With WC, we obtain for SnZrPtSTe4Se (#8) (remark: doubtful: it includes the strain energy of another functional's geometry) a mixing energy relative to SnPt2STe4Se and SnZr2STe4Se in the Cm structure of 9.491 meV/atom.